Computed values

r2SCAN+rVV10//rev-vdW-DF2 predicts that CHCCC on the Sc/Si-terminated ScSi(010) surface (c < a < b setting) (remark: the same calculation in rev-vdW-DF2 missed its lab check) has an E_form using CH4 gas and H2 gas as references of 6.97 eV.
r2SCAN+rVV10//rev-vdW-DF2 predicts that Ti(CH3)Cp adsorbed on Si/Ti-terminated Ti5Si3(0001) (remark: the same calculation in rev-vdW-DF2 missed its lab check; run without spin, with rev-vdW-DF2's change with spin added; the program warned about an electronic state) has a formation energy E_f with respect to solid titanium and gaseous CH4 and H2 of 3.83 eV.
rev-vdW-DF2 predicts that SiH2I adsorbed on Si-terminated IrSi(011) (axes b < a < c) precovered with 2.5 CH2CHCH2 per nm² (1.57 nm² cell) (remark: this method missed its lab check on clean surfaces) has a formation energy relative to SiH4(g), HI(g) and H2(g) of -2.52 eV.
r2SCAN+rVV10//rev-vdW-DF2 gives CH2 on the Ru(0001) surface at a hexafluoroacetylacetonate precoverage of 1.3 nm⁻² (1.59 nm² cell, hfac: hexafluoroacetylacetonate) (remark: the same calculation in rev-vdW-DF2 missed its lab check on clean surfaces) an E_form using CH4 gas and H2 gas as references of 0.34 eV.
rev-vdW-DF2 gives C2H5 adsorbed on Rh(111) already carrying 6.0 Cl adatoms per square nanometre (surface cell area 1.01 nm²) (remark: this method missed its lab check on clean surfaces) an E_form using CH4 gas and H2 gas as references of 1.13 eV and an adsorption energy penalty vs. the clean surface (positive = weaker binding) of 0.18 eV.
optB88-vdW//rev-vdW-DF2 predicts that CH2C(O)CCHCHC adsorbed on the Pt (111) facet (remark: the same calculation in rev-vdW-DF2 missed its lab check) has a formation energy relative to CH4(g), H2O(g) and H2(g) of 6.96 eV.
RPBE//rev-vdW-DF2 predicts that HfH(NH2)CpCl adsorbed on Hf/N-terminated HfN(100) (remark: the same calculation in rev-vdW-DF2 missed its lab check) has a formation energy relative to Hf(s), CH4(g), HCl(g), NH3(g) and H2(g) of 1.62 eV.
HISS predicts that an H interstitial defect near the Al2O3–Al0.25Ga0.75N(0001) interface (5.0 Å into the Al0.25Ga0.75N from interface 2, the N face, (000-1), of Al0.25Ga0.75N against Al2O3, bonded to 1 N at charge +1, bonded to 2 Al + 1 Ga at charge -1, Fermi level at the VBM of Al0.25Ga0.75N, against H2 molecules) (remark: one site in one model; not checked against measurements) has an E_f (q = +1) of -2.07 eV, an E_f (q = 0) of 3.06 eV and an E_f (q = -1) of 5.34 eV.
r2SCAN+rVV10//rev-vdW-DF2 predicts that AlH(CH3) adsorbed on the Al/Sc-terminated (111) surface of Al3Sc at an acetylacetonate precoverage of 2.5 nm⁻² (2.03 nm² cell, acac: acetylacetonate) (remark: the same calculation in rev-vdW-DF2 missed its lab check on clean surfaces) has an energy of formation from Al(s) and CH4(g) of -0.51 eV.
r2SCAN+rVV10//rev-vdW-DF2 gives CHC(O)CC(CH)O adsorbed on the Ir (100) facet (remark: the same calculation in rev-vdW-DF2 missed its lab check) a formation energy relative to CH4(g), H2O(g) and H2(g) of 5.80 eV.
HISS gives the O interstitial near the amorphous HfO2/monolayer WS2 interface (0.3 Å into the monolayer WS2 from interface 1, bonded to 3 Hf at charge +1, bonded to 3 Hf at charge -2, Fermi level at the VBM of monolayer WS2, against O2 molecules) (remark: one site in one model; includes a wider rearrangement of the stack; the defect moves or rebonds away from this site; not converged with the cell's size; not checked against measurements) an E_f (q = 0) of -0.56 eV.
HISS gives an O monovacancy near the interface of Al2O3-capped, In-terminated InP(001) (1.1 Å into the amorphous Al2O3 from interface 1, the upper cation-terminated (001) face of InP against Al2O3, at a site bonded to 2 Al + 1 In, Fermi level at the VBM of InP, against O2 molecules) (remark: one site in one model; a lower structure may be missing; not checked against measurements) an E_f (q = +2) of 2.19 eV.
r2SCAN predicts that interstitial O near the a-SiO2/a-InGaZnO4 interface (model 2) (4.0 Å into the amorphous InGaZnO4 from interface 2, bonded to 2 In + 1 Zn at charge +2, bonded to 2 In + 1 Zn at charge -2, Fermi level at the VBM of amorphous InGaZnO4, against O2 molecules) (remark: one site in one model; the defect moves or rebonds away from this site; not converged with the cell's size; not checked against measurements) has an E_f (q = -2) of 2.21 eV.
rev-vdW-DF2 predicts that O adatom on Mo(321) precovered with 7.8 O atoms per nm² (surface cell area 1.67 nm²) (remark: this method missed its lab check on clean surfaces; the layer rearranges into a higher form than its reference, and a lower one may exist) has an E_form using H2O gas and H2 gas as references of -1.47 eV.
HSE06 predicts that interstitial H near the interface of SiO2 on the polar faces of 4H-SiC (model 3) (2.4 Å into the amorphous SiO2 from interface 2, the C face, (000-1), of 4H-SiC against SiO2, bonded to 1 O at charge +1, bonded to 1 O at charge -1, Fermi level at the VBM of 4H-SiC, against H2 molecules) (remark: one site in one model; its depth differs with its charge; not checked against measurements) has an E_f (q = +1) of -0.93 eV.
DD-PBE0 gives an interstitial O2 molecule in amorphous In-Ga-Zn oxide (In:Ga:Zn = 3:1:1) (mean over sites beside voids, Fermi level at the conduction band minimum, against O2 gas) (remark: a learned potential made the glass; not checked against measurements, and a related check on crystals missed; without dispersion) an E_f (q = -2) of -0.16 eV.
RPBE//rev-vdW-DF2 predicts that CHCCHCC adsorbed on Al/Co-terminated CoAl(110) precovered with 5.5 AlCl per nm² (0.91 nm² cell) (remark: the same calculation in rev-vdW-DF2 missed its lab check on clean surfaces; an adsorbed state may be short-lived) has an E_form using CH4 gas and H2 gas as references of 9.27 eV and an adsorption energy penalty vs. the clean surface (positive = weaker binding) of 1.69 eV.
r2SCAN gives interstitial H near the interface of Al2O3 on In-terminated InAs(001) (2.1 Å into the InAs from interface 2, the lower cation-terminated (001) face of InAs against Al2O3, bonded to 1 As at charge +1, bonded to 1 In at charge -1, Fermi level at the VBM of InAs, against H2 molecules) (remark: one site in one model; includes a wider rearrangement of the stack; not converged with the cell's size; not checked against measurements) an E_f (q = +1) of 0.24 eV and an E_f (q = -1) of 1.52 eV.
r2SCAN predicts that extra O atom at an interstitial site near the amorphous HfO2/amorphous InGa3Zn2O8 interface (located 3.4 Å inside the amorphous HfO2 layer from interface 2, coordinated by 2 Hf + 1 O at charge +2 and by 3 Hf at charge -2, Fermi level set to the amorphous InGa3Zn2O8 VBM, chemical potential from the O2 molecule) (remark: one site in one model; the defect moves or rebonds away from this site; its depth differs with its charge; not checked against measurements) has an E_f (q = -1) of 1.52 eV and an E_f (q = -2) of 1.94 eV.
r2SCAN gives H interstitial near the interface between Al2O3 and As-terminated GaAs(001) (8.8 Å into the GaAs from interface 1, the upper As-terminated (001) face of GaAs against Al2O3, bonded to 1 As + 1 Ga at charge +1, bonded to 1 Ga at charge -1, Fermi level at the VBM of GaAs, against H2 molecules) (remark: one site in one model; not checked against measurements) an E_f (q = +1) of 0.97 eV, an E_f (q = 0) of 1.92 eV and an E_f (q = -1) of 2.11 eV.
r2SCAN predicts that the molecular O2 interstitial defect in amorphous InZnO (In/Zn = 2/1) (at a site beside a void where it rests at charge 0 as a triplet O2 molecule, with O bonded to Zn at 2.45 Å, and O bonded to In at 2.59 Å, Fermi level at the conduction band minimum, against O2 gas) (remark: a learned potential made the glass; not checked against measurements, and a related check on crystals missed; without dispersion; one site in one model; includes a lasting rearrangement of the glass) has an E_f (q = -1) of 0.95 eV.
HSE06 (relaxed in HSE06) gives Cl-doped amorphous Ga-Zn-O (one Cl_O, Ga:Zn = 1:5) (O site, host d(O–Zn) = 1.82, 2.05, 2.12, 2.18 Å, EF = E_CBM, μ = ½E(Cl2) and ½E(O2)) (remark: a learned potential made the glass; not checked against measurements; one site in one model; includes a lasting rearrangement of the glass) an E_f (q = +1) of 0.41 eV.
rev-vdW-DF2 predicts that CH2NCH adsorbed on the Al-terminated Ni2Al3(10-11) surface (remark: this method missed its lab check) has a formation energy relative to CH4(g), NH3(g) and H2(g) of 1.78 eV.
r2SCAN predicts that hydrogen interstitial (H_i) in a-Al-Sn-Zn-O with Al:Sn:Zn = 1:2:4 (averaged across sites, EF at the CBM, relative to half the H2 energy) (remark: a learned potential made the glass; not checked against measurements; some of its traps are shallow in r2SCAN, and may ionise in a larger cell) has an E_f (q = -1) of 0.25 eV.
HSE06 gives Ga substituting for As near the interface of HfO2 on GaAs(110) (7.3 Å into the GaAs from interface 1, the upper (110) face of GaAs against HfO2, at a site bonded to 4 Ga, Fermi level at the VBM of GaAs, against α-Ga and grey As) (remark: one site in one model; a hybrid's energy for a metal is a doubtful reference; not checked against measurements) an E_f (q = +2) of 3.05 eV, an E_f (q = +1) of 2.68 eV, an E_f (q = 0) of 2.68 eV, an E_f (q = -1) of 3.05 eV and an E_f (q = -2) of 3.73 eV.
rev-vdW-DF2 predicts that SiHI2 on Si-terminated NbSi2(10-12) with 9.1 Cl atoms per nm² preadsorbed (surface cell area 1.53 nm²) (remark: this method missed its lab check on clean surfaces; the surface itself rearranges; the layer rearranges into a higher form than its reference, and a lower one may exist; the layer has a lower arrangement that the search missed; the search may have missed a lower arrangement of the layer; may include a further rebuilding of the surface) has a formation energy relative to HI(g), SiH4(g) and H2(g) of -1.53 eV.
HSE06 predicts that interstitial O near the interface of Al2O3 on cation-terminated In0.5Ga0.5As(001) (9.0 Å into the In0.5Ga0.5As from interface 2, the lower cation-terminated (001) face of In0.5Ga0.5As against Al2O3, bonded to 1 As + 1 Ga at charge 0, bonded to 2 Ga + 2 In at charge -2, Fermi level at the VBM of In0.5Ga0.5As, against O2 molecules) (remark: one site in one model; its depth differs with its charge; not checked against measurements) has an E_f (q = -2) of 1.18 eV.
optB88-vdW//rev-vdW-DF2 gives adsorbed SiHI2 on the Si-terminated (10-12) surface of TaSi2 at a preadsorbed Si coverage of 11.8 atoms nm⁻² (surface cell area 1.53 nm²) (remark: the same calculation in rev-vdW-DF2 missed its lab check on clean surfaces) a formation energy relative to HI(g), SiH4(g) and H2(g) of -2.69 eV.
r2SCAN+rVV10//rev-vdW-DF2 predicts that atomic H adsorbed on Al-terminated RuAl(100) precovered with 1.9 dmbd per nm² (1.61 nm² cell, dmbd: 2,3-dimethylbutadiene) (remark: the same calculation in rev-vdW-DF2 missed its lab check on clean surfaces) has a formation energy relative to H2(g) of -0.44 eV.
r2SCAN+rVV10//rev-vdW-DF2 predicts that Pt(CO) on PtSi(011) (axes b < a < c), Si termination, precovered with 15.8 Si per nm² (surface cell area 1.58 nm²) (remark: the same calculation in rev-vdW-DF2 missed its lab check on clean surfaces; the surface itself rearranges; the search may have missed a lower arrangement of the layer) has a formation energy taking Pt(s), CH4(g), H2O(g) and H2(g) as the reference states of 0.44 eV and an adsorption energy penalty vs. the clean surface (positive = weaker binding) of -0.85 eV.
HSE06 predicts that interstitial hydrogen near the interface of SiO2 with Si0.75Ge0.25(001) pseudomorphically strained to Si (0.9 Å into the amorphous SiO2 from interface 2, bonded to 1 O at charge +1, bonded to 1 Si at charge -1, Fermi level at the VBM of Si0.75Ge0.25, against H2 molecules) (remark: one site in one model; not checked against measurements) has an E_f (q = +1) of 0.76 eV.
r2SCAN gives interstitial In near the interface of amorphous Al2O3 on amorphous InGa3Zn2O8 (1.7 Å into the amorphous InGa3Zn2O8 from interface 1, bonded to 5 O at charge +3, bonded to 3 O + 1 Zn at charge +1, Fermi level at the VBM of amorphous InGa3Zn2O8, against tetragonal In) (remark: one site in one model; not converged with the cell's size; not checked against measurements) an E_f (q = +2) of -2.37 eV.